one-shot HSE06 on r2SCAN+rVV10 orbitals and geometries predicts that a freestanding Hf₀.₅Zr₀.₅O₂ membrane with (001) faces and 6 cation layers, derived from the monoclinic P21/c polymorph (Hf/Zr alternating planes, 2×1 cell, bare surfaces, 2 In_Hf and 1 V_O per 53 Å² cell, dopants in the subsurface cation layer of the face whose vacuum level was lower before doping) (remark: the same calculation in r2SCAN+rVV10 missed its lab check; includes a lasting rearrangement of the host) has an E_seg of In from mid-film, negative = favorable of -0.216 eV per In.